DFT results

- monoclinic intermetallic Pt2CoNiAl6 (Pm, No. 6): SG4 density of electronic states g(E) within roughly 0.4 eV on either side of the Fermi level 0.353 states/eV per atom, PtNiAl3–PtCoAl3 mixing energy (P21/m endmembers as reference) -4.458 meV per atom
- orthorhombic K2Pd2CoS4 (potassium palladium cobalt sulfide) (Fmmm, No. 69): DFT (r2SCAN) maximum atom-resolved spin moment 1.084 μB
- inverse Heusler Mn2CoGe (F-43m), (110) surface, 4.0 Å film: DFT (r2SCAN) calculated band gap 0.00 eV
- TiSnPt2Se8 (Cm), sheet, 2 layers: optB88-vdW electron affinity (EA) 5.12 eV